Formula  Symmetry  Functional  Remark  Bulk modulus [GPa]  observed
δ-hafnium nitride  -  GGA-PBE  -  272  bulk modulus = 306 GPa (rock salt)
Co2Pt5RuSi8  Cm  MACE-MPA-0 (machine-learned potential)  -  190  -
BaHfInSi2  #65  PET-OMAD-S (machine-learned potential)  -  59  -
HfScAuGa  #216  PET-OMat-S (machine-learned potential)  -  106  -
In3Ga2AlAs6  C222  r2SCAN meta-GGA  -  65  -
Ag2VNbO6  #225  GGA-PBEsol  -  213  -
RhAl3  #166  PET-OMat-S (machine-learned potential)  -  104  -
Zn6SSe4Te  #156  Stillinger-Weber (force field)  -  80  -
SiSSe  #156  PBE+D3(BJ)  -  45  -
MgZn4O5  #186  MACE-MPA-0 (machine-learned potential)  -  129  -
Sn2GeSi  #115  PBE+D3  -  52  -
HfZrNb2O8  #6  SevenNet-l3i5 (machine-learned potential)  doubtful: it relaxed to a cell whose proportions differ from the given one's by over 8%  106  -